inverse spinel zinc orthostannate [P4122, tetragonal], substitutional P impurity at the Sn site (P(Sn))
functional: DD-RSH-CAM + a hydrogenic model with r²SCAN's band mass
remark: the host's gap may be too wide; this method missed its lab check
(0/+1) donor level above the valence band: 4.75 eV
donor ionization energy (0/+1): 0.03 eV

cubic yttrium oxide [Ia-3, cubic], substitutional Cu impurity at the Y site (Cu(Y)), charge +1, spin 1/2, on the Y site with 6 O at a mean 2.28 Å, about C1 symmetry, nucleus: Y with 6 O at 2.20 to 2.29 Å, 2.27 Å from the atom with the most spin
functional: DFT-HSE06
remark: hardly checked against measurements for such a metal; the isotropic part lacks core polarization
isotropic hyperfine constant a of yttrium-89: 8.13 MHz
A_dip(⁸⁹Y) (A∥ = A_iso + 2A_dip): -0.17 MHz

wurtzite gallium nitride [P63mc, hexagonal], substitutional Ir impurity at the Ga site (Ir(Ga)), charge +1, spin 1/2, about Cs symmetry, nucleus: Ga with 4 N at 1.93 to 1.99 Å, 3.13 Å from the atom with the most spin, mean of 2 alike
functional: r²SCAN on HSE06 geometries
remark: the isotropic part lacks core polarization; in a test radical the isotropic part was over 25% off the all-electron value
A_iso(⁶⁹Ga): -16.6 MHz
dipolar hyperfine coupling T(⁶⁹Ga) (A∥ = A_iso + 2T): 1.09 MHz

c-silicon, substitutional Se complexed with the F interstitial (Se(Si)–F(i)), charge 0, spin 1/2, about Cs symmetry, nucleus: Si with 4 Si at 2.34 to 2.36 Å, 5.79 Å from the atom with the most spin, mean of 2 alike
functional: DFT-HSE06
remark: probably depends on the cell's size; sensitive to the k-mesh; the isotropic part lacks core polarization
²⁹Si principal hyperfine coupling constant (smallest in magnitude): -16.0 MHz
²⁹Si hyperfine parameter A_2 (principal values ordered by magnitude): -16.2 MHz
largest-magnitude principal component of A(²⁹Si): -16.7 MHz

amorphous Al2O3 surface with 7.2 fluorine atoms per square nanometer, etch step *AlF + *O + HF(g) + H2O(g) → *AlF-F + *O-H + H2O(g) (HF splitting its H-F bond over AlF and O, with H2O as the proton's relay), one Al at the site, pre-reaction Al–F 1.78 Å, Al–O 1.80/1.88/1.88/1.88 Å, 1.11 nm² supercell
functional: r²SCAN+rVV10
remark: not checked against measurements; a barrierless path may exist; a higher saddle may lie on the way; a lower path may exist; a surface atom is also pulled from its site; one patch of a glass that a learned potential made; one site of one small amorphous model; the saddle covers only a later part of the step; the saddle covers only part of the step; the surface is metastable, as it has a lower form
E_a,rev (from adsorbed products): 0.06 eV

clean hexagonal La2O3(0001) slab, ordered monolayer of the thiol C12H26S (R-SH → RS* + H*, R = dodecyl, H* on a surface anion)
functional: optB88-vdW on rev-vdW-DF2 geometries
remark: this kind of calculation missed its lab check; at one density or more, includes a rearrangement of the surface
SAM packing density with the lowest energy per adsorbate (2.99 vs 3.74 vs 4.99): 3.74 molecules/nm²

the reaction BH3* → BH2* + H* on Rh(111) precovered with 1.9 acac per nm², 1.57 nm² cell, acac: acetylacetonate
functional: r²SCAN+rVV10//rev-vdW-DF2
remark: the same calculation in rev-vdW-DF2 missed its lab check on clean surfaces' barriers; the slab's lower magnetic state isn't used
activation energy from the adsorbed reactant: 0.06 eV
reverse barrier referenced to the products adsorbed separately: 0.18 eV

B diffusion along the Σ13 (510)[001] symmetric tilt grain boundary in bcc W
functional: DFT-r2SCAN
remark: this method missed its lab check
energy barrier for interstitial boron migration parallel to [001]: 3.16 eV
energy barrier for interstitial boron migration parallel to [1-50]: 4.58 eV

Bi segregant at the N-terminated Mo(110)/TiN(111) coincidence interface, areal solute density 1/0.98 nm⁻², commensurate 14:13 surface cells, θ = 0.8°, ε(TiN) = 0.2%, -2.7%
functional: RPBE
remark: not checked against measurements; an idealized interface, with no sites tried inside the TiN
impurity segregation energy from substitutional solution in bulk molybdenum, energetically most favourable site (negative if bound): -0.60 eV

silicon cluster Si(SiH3)(OH)2-SiH3, first transition state of aqueous Si-Si bond oxidation by HO2⁻, no further explicit waters, etchant at 1 mol/L, multistep oxidation; at this point: Si-O forms and H transfer
functional: ωB97M-V/SMD//B3LYP-D4
Wiberg bond order between the central Si and the leaving Si: 0.89
intrinsic atomic orbital partial charge on the central silicon atom: 1.11 e
leaving-silicon IAO charge: 0.28 e
Wiberg bond index of the forming Si–O bond: 0.15

Ti_W in free-standing monolayer 2H-WSe2 under 2% biaxial tensile strain
functional: rev-vdW-DF2
remark: such values missed their lab check
(-2/-1) double acceptor level above the valence band: 1.47 eV
(-2/-1) double acceptor level below the conduction band: -0.10 eV
vacuum-aligned ε(-1/-2): -3.94 eV

InGaZnO4 [P2/m], N on O's site next to Si on Ga's site, with its cations ordered, on the O site with 2 Ga + 2 Zn neighbours at a mean 2.03 Å, net spin 0 μB at charge +2 and 1 μB at charge +1, in a metastable form at charge +2
functional: DD-r²SCAN
remark: a lower electronic state was found; such values missed their lab check
structural relaxation energy of the q = +2 state from the atomic positions of the q = +1 state: 1.36 eV